Formula & System & Method & Remark & NQCC C_Q for ¹⁷O [MHz] \\
\hline
low-density amorphous InGaZnO$_4$ (5.53 g/cm³) & O atom (bonded to 2 In and 1 Ga at 1.91 to 2.13 Å), defect-free, melt-quenched sample 6 & HSE06 on r²SCAN geometries & such values missed their lab check; a learned potential made the glass & 4.96 \\